| compound | space group | system | method | remark | result |
|---|---|---|---|---|---|
| reaction Rh(C2H4)2(acac)* → Rh(C2H4)(acac)* + C2H4* on Rh(111) precovered with 11.4 Al per nm² | - | 1.57 nm² cell, acac: acetylacetonate | optB88-vdW//rev-vdW-DF2 | the same calculation in rev-vdW-DF2 missed its lab check on clean surfaces' barriers; the layer has a lower arrangement that the search missed; the barrier may be far too high, as the path may not begin at the reactant's lowest pose; the surface itself rearranges; the search may have missed a lower arrangement of the layer | energy of the transition state relative to the gas-phase reactant -3.67 eV |
| In-Ga-O in the amorphous phase (In:Ga at. ratio 1:5) | - | Ga atom (bonded to 4 O at 1.80 to 1.89 Å), pristine, quenched model 3 | HSE06 on r2SCAN geometries | such values missed their lab check; a learned potential made the glass | quadrupole coupling C_Q of ⁷¹Ga 18.1 MHz |
| (-111) facet of monoclinic HfO₂ hydroxylated to 2.3 terminal and 2.3 bridging OH sites per nm² | - | band of the bend of OH bonded to two Hf (the highest in wavenumber of 3 such; one mode per cell) at the reacting site before the step O-H* + O-HfCl3* → (O)2HfCl2* + HCl (earlier: HfCl4 binds at O-H and loses Cl as HCl), slab model with a cell area of 1.3 nm² | r2SCAN+rVV10 | such values missed their lab check in r2SCAN+rVV10 | harmonic wavenumber 1093 cm-1; harmonic wavenumber with D in place of H 791 cm-1 |
| nitrided SiO₂ film on the Si(001) substrate | - | regular Si-Si bond with added NH (charge 0; 0.8 Å into the Si from the interface; nearest its centre are N at 0.0 Å, H at 1.0 Å and Si at 1.7 Å) in a stack | PBEsol on HSE06 geometries | atoms' shifts narrowly missed their lab check; one small model of the interface | initial-state Si 2p binding-energy shift caused by the defect (mean over 2 atoms 1.7 Å from the defect's centre) -0.04 eV; initial-state N 1s binding-energy shift caused by the defect (one atom 2.7 Å from the defect's centre) -0.19 eV; initial-state O 1s binding-energy shift caused by the defect (one atom 2.7 Å from the defect's centre) -0.01 eV; initial-state O 1s binding-energy shift caused by the defect (one atom 2.8 Å from the defect's centre) 0.00 eV; initial-state Si 2p binding-energy shift caused by the defect (mean over 2 atoms 3.0 Å from the defect's centre) -0.11 eV; initial-state Si 2p binding-energy shift caused by the defect (one atom 3.2 Å from the defect's centre) 0.13 eV |
| In-Zn-O in the amorphous phase (In:Zn at. ratio 1:5) | - | O atom (bonded to 1 In and 3 Zn at 1.97 to 2.09 Å), pristine, quenched model 6 | HSE06 on r2SCAN geometries | such values missed their lab check; a learned potential made the glass | quadrupole coupling C_Q of ¹⁷O -2.36 MHz |
| amorphous oxide with a metal composition of In:Ga:Zn = 3:1:1 | - | O atom (neighbours Ga at 1.87 Å (which has 4 O), In at 2.13 Å (5 O), In at 2.20 Å (4 O); 3.24 Å from the defect) at an O vacancy holding one H (charge 0; as H on metal; the missing O was bonded to 2 In and 1 Zn; nearest metals In at 1.9 Å, Zn at 2.0 Å, In at 2.5 Å, Ga at 3.3 Å and In at 3.5 Å) | r²SCAN | not checked against measurements; a learned potential made the glass; it may ionize in a larger cell; this form is never the stable one in HSE06 | isotropic ¹⁷O hyperfine coupling -39.0 MHz; principal ¹⁷O hyperfine value (smallest in size) -30.4 MHz; principal ¹⁷O hyperfine value (middle in size) -30.4 MHz; principal ¹⁷O hyperfine value (largest in size) -56.3 MHz |
| In-Ga-O in the amorphous phase (In:Ga at. ratio 2:1) | - | O atom (bonded to 2 In and 1 Ga; 3.92 Å from the defect) at an O vacancy holding one H (charge +1; as H on metal; the missing O was bonded to 4 In; nearest metals In at 2.1 Å, In at 2.1 Å, In at 2.4 Å, In at 2.5 Å and Ga at 3.4 Å) | r²SCAN | such values missed their lab check; a learned potential made the glass | quadrupole coupling C_Q of ¹⁷O 5.42 MHz; field-gradient asymmetry η 0.05 |
| reaction Ni(CO)₄* → Ni(CO)₃* + CO* on Ni/Si-terminated NiSi(111) precovered with 2.6 N(CH₃)₂ per nm² | - | periodic surface cell of 1.16 square nanometres | harmonic transition-state theory on RPBE//rev-vdW-DF2 | the layer rearranges into a higher form than its reference, and a lower one may exist; may be too fast, as any rise to the separated fragments isn't counted; the reactant is unbound in this method, so this means little | log10 of the forward rate constant in s⁻¹ (200 °C) -9.8; log10 of the forward rate constant in s⁻¹ (300 °C) -6.4; log10 of the forward rate constant in s⁻¹ (400 °C) -4.0 |
| MgO in the rock-salt structure with Be occupying 2 of the 16 Mg sites in the cell | - | one quasi-random cell, (001) film clamped to the lattice of VN, space group P1, pseudocubic axes a ≤ b | r2SCAN+rVV10 | this method missed its lab check; r2SCAN+rVV10 missed a lab check of how strain shifts anatase's soft mode | soft-mode frequency along b 407 cm-1; soft-mode share of the ionic permittivity along a 0.15; soft-mode share of the ionic permittivity along b 0.25; soft-mode share of the ionic permittivity along c 0.16 |
| hydrolytic cleavage of the B–N bond of the BN cluster B(OH)₂-NHBH₂ in aqueous solution | - | neat H₂O, associative path, 3 added explicit H₂O | PBE0-D3(BJ)/SMD//B3LYP-D4 | this method missed its lab check; a structure keeps a stray imaginary mode | Gibbs energy of the first intermediate relative to the separated reactants (adduct, 25 °C) 42.5 kJ/mol |
| (110) CoF₂ surface | - | reaction Co* + 2 F* + Al(CH3)3(g) → Co vacancy + CoF(CH3)(g) + AlF(CH3)2(g) at a top Co atom (originally bonded to 5 F), in-plane supercell area: 1.25 nm2 | rev-vdW-DF2//r2SCAN+rVV10 | r2SCAN+rVV10 missed its lab check on which materials etch; its electronic state is in doubt | overall reaction energy per atom removed 2.56 eV |
| IrO2 | P42/mnm | Hf migration by the vacancy mechanism, on Ir's site, paired with a vacancy of Ir | RPBE on r2SCAN geometries | not checked against measurements; a structure wasn't relaxed in its final electronic state; activation energies built on it missed their lab check | migration barrier (along [001]) 4.13 eV; upper bound on the migration barrier (in all three dimensions) 4.14 eV; top of the highest hop in which the guest moves (above the lowest guest-vacancy pair) 2.66 eV |
| amorphous oxide with a metal composition of In:Ga:Zn = 3:2:1 | - | O atom (bonded to 1 In and 2 Ga; 2.65 Å from the defect) at an O vacancy holding one H (charge -1; as H on metal; the missing O was bonded to 2 In and 2 Ga; nearest metals Ga at 1.7 Å, Ga at 1.9 Å, In at 2.9 Å, In at 3.4 Å and In at 3.4 Å) | r²SCAN | not checked against measurements; a learned potential made the glass; it may ionize in a larger cell; metals trap two of the electrons, and in HSE06 such forms are almost never as stable as charge +1; includes a lasting rearrangement of the glass; without the cell's charged background, about 0.2 eV higher per unit of positive charge; with the core hole its sign may differ | initial-state O 1s binding-energy shift (relative to its element's mean in the defect-free film) 0.44 eV; initial-state O 1s binding-energy shift (relative to the same atom without the defect) 0.18 eV |
| pristine GaN(10-10) | - | ordered monolayer of the sulfonic acid C4H10O3S (R-SO3H → RSO3* + H*, R = butyl, H* on a surface anion) | BEEF-vdW on rev-vdW-DF2 geometries | not checked against measurements; a small difference, which magnifies errors | reaction energy per added molecule (on going from 2.43 to 3.04 per nm², negative if favourable) -4.1 eV; reaction energy per added molecule (on going from 3.04 to 4.06 per nm², negative if favourable) -2.5 eV |
| Ge(100)-(2×1) with two H atoms per dimer, one at each end | - | Mg atom (in C5H5Mg; bonded to 5 C, and to Ge of the surface) of the adsorbed product of the step Ge-H* + MgCp2 → Ge-Mg(C5H5)* + CpH, adsorption density 0.78 nm⁻² | HSE06 ΔSCF on r2SCAN+rVV10 geometries | its lab check passed, but had no case like this; its calibration, in a metal, may not carry over; the product may have lower forms | core-level Mg 2p3/2 binding energy (from the vacuum level of the adsorbate-free surface, calibrated to one measured line) 55.38 eV |
| monolayer MoSe₂ with an adsorbed Ag_4 cluster | - | most favorable adsorption geometry found, cluster unreacted with the surface | rev-vdW-DF2 | the same calculation in r2SCAN+rVV10 missed its lab check; the program warned about an electronic state | energy to detach one atom as an isolated adatom 1.26 eV |